formula; system; theory; remark; result
Ti substituting for Al at the Σ3 (112)[1-10] symmetric tilt grain boundary in CsCl-type NiAl; one solute atom per 0.80 nm²; DFT (PBEsol); not checked against measurements; Rice-Wang change in the work of separation per solute atom (negative if embrittling) (solute at its most stable site on either fracture surface) -0.05 eV
HfO2:Y (Pca2₁, 6.25% cation-site substitution, 1.56% of O sites vacant for charge balance); single-domain (001) epitaxial film at -1% in-plane biaxial strain, single Hf30Y2O63 SQS, 1 ∥ long axis, 3 ∥ polarization defined relative to the fluorite phase; DFT (PBEsol); not checked against measurements; "elastic constant C44 87 GPa; elastic constant C55 86 GPa; elastic constant C66 126 GPa"